Computed values

formula & space group & case & functional & remark & result \\
\hline
Th2N2Se & P-3m1 & - & HSE06 & - & calculated minimum direct energy gap 2.491 eV \\
GaBP2 & R3m & - & PBEsol & doubtful & εs 12 \\
Y2SiS & P4/mmm & - & r2SCAN & - & wavenumber of the lowest-lying optical phonon at the Brillouin zone centre (negative if imaginary) 111.6 cm^-1 \\
Ti6Fe4ZnIn & I4/mmm & - & N12 & - & calculated band gap 0.0 eV \\
CsRb3Sr2Ca2As4 & Fmm2 & P = 1 GPa & r2SCAN & - & a 10.46 Å; length of lattice vector b 10.46 Å; unit cell dimension c 15.90 Å; mass per unit volume 3.604 g/cm^3; average distance from each atom to its closest neighbor 3.157 Å; distance from rubidium to the closest atom in its first coordination shell 3.431 Å \\
NbGe & P63/mmc & - & TM & - & DOS near EF (about ±0.2 eV) 0.894 states/eV per atom; mean Fermi velocity ⟨vF⟩ 4.451 10⁵ m/s \\
Hf2Pt2GeSn & R3m & - & r2SCAN+D3(BJ)-ATM & - & hole conductivity effective mass (directional harmonic mean) 0.352 m_0 \\
PbO & Pnma & at 1 GPa & r2SCAN+rVV10 & - & relative volume variation -3.370 % \\